Simulation summary

* tetragonal ordered Ba0.25Sr0.75S (P4/mmm): DFT-r2SCAN formation energy -2.44 eV/atom
* Sr4ZnS5 (I4/mmm): DFT-r2SCAN formation energy -2.01 eV/atom
* rhombohedral ordered Mg0.8Zn0.2Te (R3m): DFT-PBEsol formation energy -0.73 eV/atom
* rhombohedral ordered CdS0.8Te0.2 (R3m): SCAN+rVV10 formation energy -0.68 eV/atom
* tetragonal W3TiCN3 (P4mm): BEEF-vdW (remark: doubtful: it includes the strain energy of another functional's geometry) formation energy -0.28 eV/atom
* orthorhombic Ga5AlN6 (Cmmm): PET-OMat-S (machine-learned potential) formation energy -0.23 eV/atom
* AgCuGa (Cc): DFT (LDA) (remark: doubtful: it includes the strain energy of another functional's geometry) formation energy -0.02 eV/atom
* RuAuSn4 (P4/mmm): DFT-PBEsol formation energy -0.16 eV/atom
* orthorhombic Sc2SnN3 (Immm): DFT-HSE06 formation energy -1.04 eV/atom
* SrIrNiB2 (I-4m2): MACE-MPA-0 (machine-learned potential) formation energy -0.40 eV/atom
* tetragonal RhNi2AgAl4 (P4/mmm): DFT-HSE06 formation energy -0.63 eV/atom
* tetragonal YPd6Al (P4/mmm): DFT-r2SCAN formation energy -0.75 eV/atom